tungstic oxide (WO3) (space group P21/c), ruthenium substituting for tungsten, with the pure elements as reservoirs; hybrid DFT (HSE06) (remark: a hybrid suits this metal reservoir poorly; not checked against measurements); charge-state -2 formation energy (EF at the VB maximum): 10.20 eV
H2 precursor or reactant on a fluorinated monoclinic HfO2(-111) surface with 18.3 fluorine atoms per nm², coverage 0.76 per nm², intact; r2SCAN+rVV10 (remark: the surface is metastable, as it has a lower form); closest nonbonded contact between adsorbate H and surface Hf: 3.15 Å; largest Δd(H-H) on adsorption: 0.004 Å
α-cristobalite SiO2(101) slab with 4.9 surface F per nm² plus 2 F in place of each of 2.5 O per nm², reaction O(surface) + 2 HF(g) → 2 F(surface) + H2O(g), 1.63 nm² cell; HSE06//r2SCAN+rVV10 (remark: not checked against measurements); average ΔE of reaction over the coverage range from zero to the present coverage: -0.74 eV; mean differential reaction energy over the coverage step from 1.8 per nm² to this coverage: -1.21 eV
indium gallium zinc oxide (InGaZnO4) (space group P2/m), complex formed by nitrogen substituting for oxygen and silicon substituting for gallium, with its cations ordered, in its lowest form at each charge; hybrid DFT (HSE06) (remark: not checked against measurements); hydrostatic strain-induced shift in formation energy for charge state q = 0 at ΔV/V = -1.5%: -43 meV; hydrostatic strain-induced shift in formation energy for charge state q = 0 at ΔV/V = +1.5%: 37 meV; E_form(ε_biax = -2%) − E_form(ε_biax = 0), (001) plane, q = 0: -208 meV; E_form(ε_biax = +2%) − E_form(ε_biax = 0), (001) plane, q = 0: 135 meV; change in defect formation energy at -1% strain under uniaxial stress along [100], charge state 0: -14 meV; change in defect formation energy at +1% strain under uniaxial stress along [100], charge state 0: 12 meV
polar orthorhombic (Pca21) ZrO2 with Ti on 6.25% of the cation sites, (001) film at -3% biaxial strain, one quasi-random Zr30Ti2O64 cell, uniform polarization reversal through the tetragonal structure; DFT (r2SCAN) (remark: the same calculation in r2SCAN+rVV10 missed its lab check; real films switch at far lower fields); intrinsic Ec from the steepest slope of the path (forward): 12.1 MV/cm; ideal coercive field from the steepest point of the switching energy profile, backward: 12.2 MV/cm
β-Si3N4(0001) with 6.0 OH and 6.0 NH per nm², (2,4-dimethylpentadienyl)(ethylcyclopentadienyl)ruthenium adsorbed, 1.50 nm² cell, gas at 10 Pa; transition-state theory on HSE06-D3(BJ)//r2SCAN+rVV10 (remark: not checked against measurements; the slab has a lower form); log10 of the fractional coverage of physisorbed or chemisorbed intact molecules in equilibrium with the gas at 250 °C, not counting reactions: -4.9
oxygen interstitial (O_i) in a-In-Ga-Zn-O with In:Ga:Zn = 10:1:1, at a site where it rests at charge 0 as a peroxide ion, with O bonded to Zn at 2.10 Å, In at 2.28 Å, and O bonded to In at 2.18 Å, In at 2.19 Å, In at 2.37 Å; DD-PBE0 (remark: a learned potential made the glass; not checked against measurements, and a related check on crystals missed; one site in one model; includes a lasting rearrangement of the glass); trap depth Ec − Et (0/-2): 0.76 eV; trap level Et − Ev (0/-2): 2.04 eV
hydrogen-passivated Si(100)-2×1 surface with a single H on every dimer atom, Si atom (in C6H15O3Si; bonded to 3 O, and to Si of the surface) of the adsorbed product of the step Si-H* + Si(OEt)4 → Si-Si(OEt)3* + EtOH, coverage 0.85 per nm²; r2SCAN ΔSCF on r2SCAN+rVV10 geometries (remark: not checked against measurements; the product may have lower forms); core-level Si 2p3/2 binding-energy shift (relative to Si bonded to 4 O in gaseous Si(OEt)4): -1.53 eV; initial-state part of the Si 2p3/2 shift (relative to Si bonded to 4 O in gaseous Si(OEt)4): 0.48 eV; final-state (screening) part of the Si 2p3/2 shift (relative to Si bonded to 4 O in gaseous Si(OEt)4): -2.01 eV
BH2N(C(CH3)(NCH3))(CH3) adsorbate on the Ru(10-15) slab; r2SCAN+rVV10//rev-vdW-DF2 (remark: the same calculation in rev-vdW-DF2 missed its lab check on binding energies); ΔG_ads (harmonic approximation, 200 °C, 10 Pa): -2.61 eV; ΔG_ads (harmonic approximation, 300 °C, 10 Pa): -2.28 eV; ΔG_ads (harmonic approximation, 400 °C, 10 Pa): -1.95 eV
wz-Al0.75Sc0.25N with a cation-site Lu concentration of 2.08%, stress-free, one quasi-random Al35Sc12LuN48 cell, uniform polarization reversal through the layered hexagonal structure; DFT (PBEsol) (remark: not checked against measurements); ferroelectric switching barrier: 86.4 meV per formula unit; energy difference between the reversed and initial states at fixed dopant positions: 6.5 meV per formula unit; Psp (half the switching charge along c): 114.7 μC/cm2
amorphous InGaZnO_x (In/Ga/Zn molar ratio 1/1/4), Zn atom (neighbours O at 1.89, 1.90 and 1.95 Å; nearest metal Zn at 3.11 Å; 2.48 Å from the defect) at an O vacancy (charge +2; the missing O was bonded to 1 In and 3 Zn; nearest metals In at 1.6 Å, Zn at 2.5 Å, Zn at 2.5 Å, Zn at 2.7 Å and Ga at 3.0 Å); HSE06 ΔSCF on r2SCAN geometries (remark: not checked against measurements; a learned potential made the glass; without the cell's charged background, about 0.2 eV higher per unit of positive charge); ΔBE(Zn 2p) relative to the Zn mean in the defect-free film: 0.87 eV
monoclinic (P21/c) Hf0.5Zr0.5O2 with Al on 12.5% of the cation sites and compensating vacancies on 3.12% of the O sites, clamped to the polar phase's (001) plane at -2% biaxial strain, in its own lowest orientation, one quasi-random Hf14Zr14Al4O62 cell; r2SCAN+rVV10; ρ: 7.705 g/cm3; effective polar phonon frequency: 351 1/cm